Simulation summary

crystal & space group & functional & remark & alloy formation enthalpy from the P$\bar{4}$3m parent compounds AgBC$_{4}$N$_{4}$ and AgBC$_{4}$P$_{4}$ [meV per atom] \\
\hline
AgBC4P2N2 & Cmm2 & PET-MAD-S 1.6 (machine-learned potential) & doubtful: the cell and its end members may not have kept one structure & -35.17 \\